DFT results

We ran DFT-HSE06 on RuRb₂F₈ [C2/m] and found that its calculated smallest direct band-gap energy Eg,dir is 3.51 eV. When Sr2Cu2ZrS5 [C2/m] is calculated with DFT-r2SCAN, the Cu 3d electron count per atom (filled states) is 9.7, the VBM-referenced center of mass of the occupied Cu 3d partial DOS is -2.29 eV, the Zr 4d electron count per atom (filled states) is 2.7, the S 3p electron count per atom (filled states) is 5.1 and the VBM-referenced center of mass of the occupied S 3p partial DOS is -3.47 eV. When C4H13N3NiO6V2 [P-1] is calculated with r2SCAN+rVV10 shifted to the HSE06 gap, the direct optical absorption onset E_onset at 1 μm⁻¹ is 3.03 eV, the calculated onset energy in excess of the band gap Eg is 0.04 eV, the direct optical absorption onset E_onset at 10 μm⁻¹ is 3.75 eV, the direct optical absorption coefficient α at λ = 589 nm is 0.00 per μm and the ideal PCE at 0.5 μm absorber thickness (direct transitions only) is 4.3 %. We ran DFT-r2SCAN on SnAlGa₁₄ [P4/mmm] and found that its absorptive part of the interband relative permittivity at 0.5 eV is 138, its absorptive part of the interband relative permittivity at 0.75 eV is 59, its absorptive part of the interband relative permittivity at 1 eV is 62, its absorptive part of the interband relative permittivity at 1.25 eV is 53, its absorptive part of the interband relative permittivity at 1.5 eV is 52 and its absorptive part of the interband relative permittivity at 2 eV is 17.